First-principles data

Calculations on a surface Ru atom (bonded to 6 Al and 4 Ru, and to 2 C and Co of the adsorbate; 0.3 Å above the adsorbate-free surface's top heavy atom) beside reacted CoCp2 (split into C10H8Co (on Ru) and 2 × H (on Ru)) on RuAl(110) (clean surface) (1.00 nm⁻² coverage) with RPBE ΔSCF on r2SCAN+rVV10 geometries (remark: its lab check passed, but had no case like this; other products may be lower) yield a XPS chemical shift of Ru 3d5/2 from the substrate component of 0.46 eV.